Computed values

Calculations on Ta3In (#123) with HSE12s yield an average DOS within approximately ±0.2 eV of the Fermi level of 0.437 states/eV per atom and an average electron speed at the Fermi level of 4.579 10⁵ m/s.
With r2SCAN, we obtain for Hf3NbC4 (#221) an average DOS within approximately ±0.2 eV of the Fermi level of 0.180 states/eV per atom.
Calculations on Pt5InGa (#123) with PBEsol yield an average DOS within approximately ±0.2 eV of the Fermi level of 0.709 states/eV per atom, a modulus of rigidity (Hill average) of 64.08 GPa, an isotropic Young's modulus in the Voigt–Reuss–Hill (VRH) scheme of 174.3 GPa, a single-crystal elastic constant C11 of 274.4 GPa, a single-crystal elastic constant C12 of 189.5 GPa and a single-crystal elastic constant C13 of 175.7 GPa.
With WC, we obtain for L12 NbZn3 (#221) an average DOS within approximately ±0.2 eV of the Fermi level of 0.350 states/eV per atom and an average electron speed at the Fermi level of 5.456 10⁵ m/s.